Computed values

At the DFT-HSE06 level, MgBeGe2As4 (I-4, No. 82) shows a computed smallest direct gap of 1.524 eV and a hole mass (harmonic mean over directions) of 0.204 m_e.